Calculated properties

Calculations on magnesium on the aluminum site paired with the hydrogen interstitial in rhombohedral perovskite LaAlO<sub>3</sub> (charge 0, C1 symmetry, atom: the defect's H, with 1 O, 1 Mg and 2 La as neighbours) with r²SCAN (remark: may depend on the cell's size and k-points) yield a d(H···O) to the closest acceptor that O–H points towards of 1.7 Å, an O···O distance to the nearest acceptor that the O–H bond points toward of 2.63 Å and a ∠O–H···O (nearest acceptor faced by O–H) of 156 °.

Calculations on nitrogen on the oxygen site paired with the hydrogen interstitial in cubic Y<sub>2</sub>O<sub>3</sub> (charge 0, C1 symmetry) with PBEsol at r2SCAN's lattice yield a H...O separation between the hydrogen of the defect and the closest acceptor it points towards of 2.158 Å and a bond length r(N–H) in the defect centre of 1.047 Å.

With r²SCAN, we obtain for Ti on Hf's site next to interstitial H in HfSiO4 (I41/amd) (charge 0, C1 symmetry, atom: the defect's H, with 1 O as neighbours) a d(H···O) to the closest acceptor that O–H points towards of 2.05 Å, an O···O distance to the nearest acceptor that the O–H bond points toward of 2.99 Å and a ∠O–H···O (nearest acceptor faced by O–H) of 158 °.

Calculations on lanthanum on the zirconium site paired with the hydrogen interstitial in ordered Hf<sub>0.5</sub>Zr<sub>0.5</sub>O<sub>2</sub> (Pc) (polar orthorhombic phase, Hf and Zr in alternate (001) planes, charge 0, C1 symmetry, atom: the defect's H, with 1 O, 1 Hf, 1 Zr and 1 La as neighbours) with r²SCAN yield a d(H···O) to the closest acceptor that O–H points towards of 1.91 Å, an O···O distance to the nearest acceptor that the O–H bond points toward of 2.61 Å and a ∠O–H···O (nearest acceptor faced by O–H) of 127 °.